Ba6O5Pt in C2/m, no. 12 / r2SCAN / distance to the next valence band 0.32 eV